DFT results

Crystal & Case & Theory & Mean bond length from Au to the ligand's S [Å] & Number of hydrogen bonds donated to the outer waters & Number of hydrogen bonds accepted from the outer waters \\
\hline
aqueous [Au(SO3)2]³⁻ & linear, singlet, ligand bound by 2 S; ligand, in any protonation state: sulfite & B3LYP-D4/C-PCM with 12 explicit outer waters & 2.329 & 0.00 & 11 \\